Calculated properties

[MACE-MPA-0 (machine-learned potential)] Hg2Zn2Se3Te (R3m, rhombohedral), neutral vacant zinc site (site 1 of 2), 32-atom supercell, elemental reference states: energy of formation = 1.74 eV